Computed values

WTiC (space group P3m1, No. 156), under 10 GPa | DFT (PBEsol) | density of states within about 0.2 eV of the Fermi level: 0.343 states/eV per atom | mean Fermi velocity: 2.278 10⁵ m/s
Al$_3$Cu (space group P4/mmm, No. 123) | PBE+D3(BJ) | density of states within about 0.2 eV of the Fermi level: 0.292 states/eV per atom | mean Fermi velocity: 11.05 10⁵ m/s | energy relative to the P-3m1 structure: -67.55 meV/atom
Zr$_4$C$_3$N (space group R$\bar{3}$m, No. 166), -0.75% equibiaxial strain in (0001) | vdW-DF2 | density of states within about 0.2 eV of the Fermi level: 0.176 states/eV per atom | energy relative to the unstrained cell: 2.175 meV/atom | mean in-plane stress, positive in tension: -3.422 GPa
SnBaO$_2$Te (space group P4/mmm, No. 123) | DFT (r2SCAN) (remark: doubtful) | density of states within about 0.2 eV of the Fermi level: 0.198 states/eV per atom
AlGaCr$_4$C$_2$ (space group P$\bar{6}$m2, No. 187), +0.5% equibiaxial strain in (0001) | WC | density of states within about 0.2 eV of the Fermi level: 0.863 states/eV per atom
FeMnTe$_2$, sheet, in-plane uniaxial ε = +2%, ⊥ shortest lattice translation | DFT (PBE) | density of states within about 0.2 eV of the Fermi level: 0.598 states/eV per atom | spin polarisation near the Fermi level: 50.83 % | largest spin moment on one atom: 2.008 μB
ReMoS$_4$, sheet, -1.6% in-plane biaxial strain | DFT-LDA | density of states within about 0.2 eV of the Fermi level: 0.452 states/eV per atom | energy relative to the unstrained cell: 5.820 meV/atom | mean in-plane stress, positive in tension: -2.226 N/m
Ti2TaNbN4 (space group Pmm2), on the lattice of Zr2TaNbN4 | DFT (PBEsol) | density of states within about 0.2 eV of the Fermi level: 0.453 states/eV per atom
ZnGeSn2N4 (space group I-4), -0.8% biaxial strain in the (001) plane | DFT (PBEsol) | density of states within about 0.2 eV of the Fermi level: 0.178 states/eV per atom | energy relative to the unstrained cell: 0.838 meV/atom | mean in-plane stress, positive in tension: -0.947 GPa
Ti2NbN3 (space group P-3m1), -1.5% biaxial strain in the (0001) plane | DFT (PBEsol) | density of states within about 0.2 eV of the Fermi level: 0.444 states/eV per atom
TiYO$_3$ (space group Pm$\bar{3}$m, No. 221) | DFT (PBE) | density of states within about 0.2 eV of the Fermi level: 0.394 states/eV per atom
CsCl-type RuHf | DFT (PBEsol) | density of states within about 0.2 eV of the Fermi level: 0.234 states/eV per atom | mean Fermi velocity: 7.144 10⁵ m/s | shear modulus (Hill average): 104.7 GPa | Young's modulus (Hill average): 270.1 GPa | elastic constant C11: 400.3 GPa | elastic constant C12: 121.9 GPa
TaW3N4 (space group Amm2) | DFT (r2SCAN) | density of states within about 0.2 eV of the Fermi level: 0.438 states/eV per atom
MoNaSO (space group R3m, No. 160) | DFT (r2SCAN) | density of states within about 0.2 eV of the Fermi level: 0.393 states/eV per atom | mean Fermi velocity: 4.693 10⁵ m/s
TiHfN (space group Pmn2$_1$, No. 31) | rSCAN | density of states within about 0.2 eV of the Fermi level: 0.432 states/eV per atom
WNbTa$_2$C$_4$ (space group R3m, No. 160), [1$\bar{1}$00]–[11$\bar{2}$0] shear strain: +1.5% | revPBE | density of states within about 0.2 eV of the Fermi level: 0.344 states/eV per atom